With r2SCAN on HSE06 geometries, we obtain for the point defect Rh$_\text{i}$ in wurtzite gallium mononitride (charge 0, spin 1/2, about C1 symmetry, nucleus: Ga with 4 N at 1.85 to 1.95 Å, 3.52 Å from the atom with the most spin) (remark: the isotropic part lacks core polarization; in a test radical the isotropic part was over 25% off the all-electron value) a ⁶⁹Ga isotropic hyperfine coupling of 52.1 MHz and a Ga-69 dipolar hyperfine constant A$_{dip}$ (A∥ = A$_{iso}$ + 2A_dip) of 6.52 MHz.